Crystal, System, Theory, Remark, Stable charge state q for all Fermi levels in the gap of the WS2 monolayer [e]
V_O near the a-HfO2/1L-WS2 interface, "5.1 Å from interface 2 in a-HfO2, coordinated by 3 Hf", r2SCAN+rVV10, one site in one model; shallow levels aren't counted; the defect moves or rebonds away from this site; a lower structure may be missing, 2